{"formula": "In GB diffusion in fcc Cu (along the Σ3(111)[1-10] STGB)", "xc": "PBEsol", "remark": "the same calculation in r2SCAN missed its lab check", "solute segregation energy from the preferred site in bulk copper (negative for binding) [eV]": 0.00}
{"formula": "C diffusion along the Cu(111)/Ta-terminated WC-type TaN(0001) coincidence interface", "case": "4:3 surface unit cells, twist angle 30°, in-plane strain in TaN of -0.6% and -0.6%", "xc": "r2SCAN", "remark": "this method missed its lab check; an idealized interface; some host atoms leave their sites in the lowest form", "solute segregation energy from the preferred site in bulk copper (negative for binding) [eV]": -2.02}
{"formula": "Zr diffusion along the coincidence interface of Cu(111) with C-terminated 3C-SiC(-1-1-1)", "case": "13:9 surface unit cells, twist angle 13.9°, in-plane strain in SiC of -1.4% and -1.4%", "xc": "RPBE", "remark": "the same calculation in r2SCAN missed its lab check; an idealized interface", "solute segregation energy from the preferred site in bulk copper (negative for binding) [eV]": -1.95}
{"formula": "Cl diffusion along the coincidence interface of Cu(111) with two sheets of 2H-MoS2", "case": "19:12 surface unit cells, twist angle 6.6°, in-plane strain in MoS₂ of -0.2% and -0.2%", "xc": "r2SCAN+rVV10", "remark": "the same calculation in r2SCAN missed its lab check; an idealized interface", "solute segregation energy from the preferred site in bulk copper (negative for binding) [eV]": -1.54}